Simulation summary

When the removal of one surface atom as TiF4(g) on C54-type TiSi2(001), clean and reconstructed, after F adsorption at 15.3 nm⁻² (1.57 nm² cell) is calculated with RPBE//r²SCAN+rVV10 (remark: not checked against measurements; a rebuilt layer, which a real surface needn't reach; an upper bound), the energy cost of removal at the easiest site found, with any ligands abstracted from the surface is 1.85 eV.
When the transition state of the gas-phase reaction Ru(cymene) + Si(OH)3(Si(OH)3) → Ru(Si(OH)3)2(cymene) (singlet path; second reactant: a molecular model of an oxygen vacancy, which is an Si-Si bond; surface modeled: silica; cymene: p-cymene) is calculated with ωB97X-D3(BJ), the length of the breaking Si–Si bond is 2.35 Å, the Si-Si Mayer bond order (breaking bond) is 0.74, the ruthenium–silicon distance in the shorter forming bond is 2.54 Å, the Mayer bond order of the shorter Ru-Si bond being formed is 0.60, the longer incipient Ru-Si bond distance is 2.58 Å and the Ru-Si Mayer bond order of the longer forming bond is 0.34.
When a defect pair of a Ga vacancy defect and substitutional S on the N site in alpha-gallium nitride (charge +1, spin 3/2, about C3v symmetry, nucleus: Ga with 3 N at 1.92 to 1.93 Å and 1 S at 2.29 Å, 3.32 Å from the atom with the most spin, mean of 3 alike) is calculated with PBEsol on HSE06 geometries (remark: the ground state is unsure), the e²qQ/h for ⁶⁹Ga is 30.3 MHz and the atomic spin population (Voronoi partitioning) is 0.010 electrons.
When an O atom (neighbours Ga at 1.96 Å (which has 4 O), Zn at 2.00 Å (4 O), Ga at 2.01 Å (5 O), In at 2.40 Å (6 O)) in a-In–Ga–Zn–O with cation ratio In:Ga:Zn = 4:2:3 (defect-free, quenched sample 5, 1 eV broadening, energy scale calibrated to ZnO's measured peak) is calculated with r²SCAN with a full core hole (remark: such values missed their lab check; a learned potential made the glass), the oxygen K-edge XAS onset (0.25 Mb cross-section threshold) is 532.40 eV, the O K-edge XAS centroid (528–548 eV) is 538.38 eV, the location of the 1st of 2 maxima in the O K-edge absorption cross-section is 534.5 eV and the position of the 2nd of 2 oxygen K-edge absorption peaks is 538.6 eV.
We ran r2SCAN meta-GGA on an O atom (bonded to 2 In and 1 Ga at 1.84 to 2.19 Å) in amorphous In-Ga-Zn oxide (In:Ga:Zn = 3:1:1) (defect-free, quenched sample 8) (remark: such values missed their lab check; a learned potential made the glass) and found that its ¹⁷O NMR quadrupolar coupling parameter C_Q is 4.62 MHz and its EFG asymmetry parameter η is 0.54.
When the reaction Hf(CH3OH)(MeCp)2N* → Hf(MeCp)2N* + CH3OH* on Hf/N-terminated HfN(100) is calculated with r²SCAN+rVV10//rev-vdW-DF2 (remark: this method puts whole depositions too far uphill; an adsorbate's ring lies on the surface, and has nearly left its metal), the energy of reaction with all species adsorbed separately is -0.54 eV.
When an O atom (bonded to 1 In and 3 Zn; 3.69 Å from the defect) at interstitial H (charge +1; as a hydroxyl; nearest metals Zn at 2.4 Å, Zn at 2.4 Å, Zn at 2.5 Å, Zn at 2.5 Å and In at 3.0 Å) in amorphous InZnO_x (In/Zn = 1/3) is calculated with r2SCAN meta-GGA (remark: such values missed their lab check; a learned potential made the glass; includes a lasting rearrangement of the glass), the ¹⁷O NMR quadrupolar coupling parameter C_Q is 1.10 MHz and the EFG asymmetry parameter η is 0.86.
When a defect pair of substitutional Ta on the Mo site and substitutional N on the S site in 2H-molybdenum disulfide [No. 194] (2H polytype, at the measured lattice, charge -1, Cs symmetry) is calculated with r2SCAN meta-GGA, the mean N–Mo distance (defect N to 2 Mo neighbours) is 2.008 Å and the total spin magnetic moment is 1 μ_B.
When substitutional Cd on the Nb site in tetragonal niobium trialuminide (NbAl3) [No. 139] (rich limits set by the pure elements or spontaneous vacancies, ignoring other compounds) is calculated with r2SCAN meta-GGA (remark: not checked against measurements), the heat of solution of bulk cadmium at the Nb-rich limit is 3.75 eV and the heat of solution of bulk cadmium at the Al-rich limit is 1.82 eV.
We ran DD-PBE0 on HSE06 geometries on a defect pair of a C vacancy defect and substitutional vanadium on the Si site in 4H-silicon carbide [No. 186] (4H polytype, charge 0, spin 1/2, on the hexagonal site of C and the hexagonal site of Si, about Cs symmetry, nucleus: C with 4 Si at 1.87 to 1.89 Å, 3.46 Å from the atom with the most spin, mean of 2 alike) and found that its ¹³C Fermi contact term a is -10.4 MHz, its ¹³C anisotropic hyperfine parameter b (A∥ = a + 2b) is -1.33 MHz and its atomic spin population (Voronoi partitioning) is -0.017 electrons.
We ran RPBE on rescaled r²SCAN geometries on interstitial N paired with Cu substituting for Ru in hexagonal ruthenium (Ru) [No. 194] (96-site supercell) (remark: not checked against measurements; only an order of magnitude, with no vibrational entropy) and found that its base-10 logarithm of the mass-action constant for pair formation at 100 °C (dilute solution, concentrations per host atom) is 4.4 and its base-10 logarithm of the mass-action constant for pair formation at 400 °C (dilute solution, concentrations per host atom) is 2.9.
We ran ωB97X-D3(BJ) on gaseous La(OAc)3 (name: tris(acetato)lanthanum) and found that its zero point energy (ZPE) is 4.170 eV.
We ran PBE0-D3(BJ) on r²SCAN+rVV10 geometries on the reaction Ge-O + NH3 → Ge-NH2 + H-O of one molecule with one Ge-O bond in amorphous-phase GeO2 (at one 1.76 Å bond picked as typical, with the attacked Ge bonded to O at 1.76, O at 1.76, O at 1.76 and O at 1.77 Å, and the leaving O to 2 Ge at an angle of 126° to the bond) (remark: barely checked against measurements; a learned potential made the glass; other bonds change too; probably about 0.2 eV too low, to judge by coupled cluster on molecules; the highest of 2 saddles; includes the molecule's move from another atom, where it may react more easily; a higher saddle may lie on the way) and found that its reaction barrier measured from the molecule's most stable state beside the bond is 2.05 eV.
We ran HSE06 hybrid DFT on substitutional Pd on the Ti site in tetragonal barium titanate [No. 99] (remark: the perfect host is probably unstable at 0 K; less sure for a partly filled d or f shell; a charge may not be stable; the host's gap is unsure) and found that its E(0/−1) - E_VBM is 1.55 eV, its E_CBM - E(0/−1) is 1.80 eV, its E(−1/−2) - E_VBM is 1.71 eV and its E_CBM - E(−1/−2) is 1.64 eV.
When substitutional Ba on the Zr site in baddeleyite (zirconia) (charge -1, spin 1/2, about C1 symmetry) is calculated with r²SCAN on HSE06 geometries (remark: this charge is never the stable one), the net unpaired spin on all barium atoms combined is 0.02 electrons, the net unpaired spin on all oxygen atoms combined is 1.00 electrons and the net unpaired spin on all zirconium atoms combined is -0.03 electrons.
When the reaction MoF5* + H* → MoF4* + HF* on Si-terminated tetragonal MoSi2(112) precovered with 7.3 H per nm² (1.24 nm² cell) is calculated with rev-vdW-DF2 (remark: this method missed its lab check on clean surfaces' barriers; the surface itself rearranges; the layer rearranges into a higher form than its reference, and a lower one may exist; the path may rise further; only an estimate, as no saddle converged; further bonds break past the saddle), the Ea relative to separately adsorbed reactants is 1.86 eV.
When an In atom (bonded to 4 O; 3.55 Å from the defect) at an O vacancy (charge +2; the missing O was bonded to 1 In, 1 Ga and 2 Zn; nearest metals Zn at 1.9 Å, Ga at 2.2 Å, In at 2.6 Å, Zn at 2.7 Å and Zn at 3.0 Å) in amorphous InGaZnO4 of low density (4.75 g/cm³) is calculated with HSE06 on r²SCAN geometries (remark: such values missed their lab check, which had only other elements; a learned potential made the glass; includes a lasting rearrangement of the glass), the ¹¹⁵In quadrupolar coupling constant C_Q is -388 MHz.
We ran r²SCAN+rVV10 on an N atom (in C6H18N3Ti; bonded to 2 C and Ti) of reacted Ti(NMe2)4 (split into C6H18N3Ti (on N and Si) and C2H6N (on Si)) on bare β-Si3N4 (0001) surface (coverage 0.67 per nm²) (remark: the surface is metastable, as it has a lower form; other products may be lower) and found that its nitrogen–carbon bond length is 1.45 Å, its nitrogen–titanium bond length is 1.96 Å and its vertical offset Δz from the highest non-H atom of the pre-adsorption surface is 2.8 Å.
When wurtzite GaN with Zn on 8.33% of the cation sites and Ti on 8.33% of the cation sites ((0001) film at -2% biaxial strain, one quasi-random Ga40Zn4Ti4N48 cell, uniform polarization reversal through the layered hexagonal structure) is calculated with DFT-LDA (remark: the same calculation in r2SCAN+rVV10 missed its lab check; real films switch at far lower fields), the intrinsic Ec from the steepest slope of the path (forward) is 46.2 MV/cm and the Ec (intrinsic, max. path slope, backward) is 44.9 MV/cm.
When Ga interstitial in a-Hf41Si11N48 (relaxed from the largest voids, mean over sites) is calculated with PBEsol on r²SCAN geometries (remark: not checked against measurements; a learned potential made the glass), the dissolution energy relative to bulk Ga is 0.67 eV.
We ran ωB97X-D3(BJ) on the gas-phase abstraction Mo(PhMe)2 + OH → Mo(cyclo[C(CH2)CHCHCHCHCH])(PhMe) + H2O and found that its C–H bond distance (reacting bond, first reactant) is 1.10 Å, its Mayer bond index for the C-H bond that reacts in the first reactant is 0.96, its Hirshfeld partial charge on the Mo atom of the first reactant is 0.24 e and its Hirshfeld (stockholder) charge on the carbon atom at the site of reaction in the first reactant is -0.11 e.
When the recoil ejection of HfF3 from the surface of fluorinated monoclinic HfO2(001), with 7.6 bridging F per nm², then modified (added HF: 0.9 per nm²) (kick along the outward normal to the group HfF3 as a whole with ligands that it shared with its neighbours, which has 4 Hf-O and 2 F-Hf bonds to the surface and whose Hf lies 1.74 Å below the highest atom, 1.06 nm² cell at 0 K, one trajectory after a recoil of 11.89 eV) is calculated with r²SCAN molecular dynamics (remark: may be off, as the trajectory didn't conserve energy well), the potential energy change at 218.21 fs is 9.03 eV, the potential energy change at 300.71 fs is 9.36 eV and the potential energy change at 419.23 fs is 8.00 eV.
We ran r2SCAN meta-GGA on S solutes at the coherent Σ3 (112) twin, tilt axis [1-10], in bcc W (substituting for W, 1.36 solute atoms per nm²) and found that its shortest S-W contact is 2.44 Å, its sulfur solute charge by Bader partitioning is -1.06 e and its grain boundary expansion relative to the clean boundary, measured along the boundary normal is -0.04 Å.
When Ti-O bond breaking by H2O in the water-solvated Ti(OH)3-OTi(OH)3 cluster model of TiO2 (1 further explicit water, in pure water, hydrolysis) is calculated with LC-ωPBE-D3(BJ)/SMD//B3LYP-D4 (remark: this method missed its lab check; the change with temperature is unreliable; the metal has fewer neighbors than in many solids, so may react far more easily than its film; the metal may hold too few waters; ωB97M-V's barriers on metals are below measured ones; forms with a further bridge, which can be much lower, were left out), the lg(k/s⁻¹) per bond from Eyring theory in pure H2O at 80 °C is 4.3 and the lg(k/s⁻¹) per bond from Eyring theory in pure H2O at 160 °C is 4.4.
We ran rev-vdW-DF2 on H2 adsorbed on Al/Sc-terminated Al3Sc(111) precovered with 8.6 Cl per nm² (1.16 nm² cell) and found that its d(H–H) in the adsorbate is 0.75 Å.
We ran B3LYP-D4/C-PCM on the second intermediate in the aqueous cleavage of the Si-H bond of Si(SiH3)2(OH)-H (a cluster model of silicon) by OH⁻ (3 further explicit waters, etchant at 1 mol/L, associative path; at this point: with the bond broken and a new group on the center) and found that its distance between the central Si and the leaving H is 3.504 Å.
We ran HSE06 hybrid DFT on fluorine substituting for oxygen in amorphous indium zinc oxide with In:Zn = 1:5 (mean over sites, Fermi level at the conduction band minimum, against ½F2 and ½O2) (remark: a learned potential made the glass; not checked against measurements) and found that its E_f (q = +1) is -1.28 eV.
We ran r2SCAN meta-GGA on Re_i migration in hexagonal tungsten carbide (WC) [No. 187] (remark: not checked against measurements) and found that its migration energy in the (001) plane is 1.88 eV, its upper-bound activation energy for migration in three dimensions is 3.89 eV and its formation energy of the highest transition state for Re migration, referenced to bulk Re is 13.50 eV.
When the product complex of the gas-phase ligand exchange WH(CH3)5 + SiH4 → WH2(CH3)4 + SiH3CH3 (singlet) is calculated with ωB97X-D3(BJ), the distance between the W and C atoms whose bond is broken in the reaction is 3.88 Å, the Mayer bond order for the tungsten–carbon bond that undergoes cleavage in the reaction is 0.00, the distance between the Si and H atoms whose bond is broken in the reaction is 1.79 Å, the Mayer bond order for the silicon–hydrogen bond that undergoes cleavage in the reaction is 0.28, the distance between the W and H atoms that become bonded in the reaction is 1.74 Å and the MBO(W–H) for the bond formed during the reaction is 0.62.
When an O atom (bonded to 3 In and 1 Zn; 3.08 Å from the defect) at an O vacancy (charge +2; the missing O was bonded to 2 In, 1 Ga and 1 Zn; nearest metals In at 2.4 Å, In at 2.5 Å, Ga at 2.6 Å, Zn at 2.9 Å and Zn at 3.0 Å) in a-In–Ga–Zn–O with cation ratio In:Ga:Zn = 3:2:1 is calculated with r2SCAN meta-GGA (remark: such values missed their lab check; a learned potential made the glass; the sign means little, as η is near 1), the ¹⁷O NMR quadrupolar coupling parameter C_Q is -3.74 MHz and the EFG asymmetry parameter η is 0.94.
We ran a mean-field microkinetic model on rev-vdW-DF2 (worse than guessing on published processes) on thermal ALD of Cu on Cu(111) from Cu(hfac)(cod), then O2 (doses: 10 Pa for 2 s then 100 Pa for 10 s, with 5 s purges, cod: 1,5-cyclooctadiene, hfac: hexafluoroacetylacetonate) (remark: this model missed its lab check; the growth of metal is probably false, as such processes give oxides; the precursor already loosens a ligand as it lands; the model has no sink for the precursor's carbon, so any that stays limits growth; saturation is unsure, as dense layers rebuild the surface; no growth of Cu, with solid C favoured; that may be false, as this functional puts deposition too far uphill) and found that its net growth per cycle (GPC) of Cu at 100 °C is 0.00 atoms/nm², its net growth per cycle (GPC) of Cu at 200 °C is 0.00 atoms/nm², its net growth per cycle (GPC) of Cu at 300 °C is 0.00 atoms/nm² and its net growth per cycle (GPC) of Cu at 400 °C is 0.00 atoms/nm².
When La on Zr's site in ZrSiO4 [I41/amd] (charge 0, spin 1/2, about C1 symmetry, nucleus: Si with 4 O at 1.61 to 1.66 Å, 2.86 Å from the atom with the most spin) is calculated with PBEsol on HSE06 geometries (remark: the defect's images may have set the spin's place), the atomic spin population (Voronoi partitioning) is -0.002 electrons.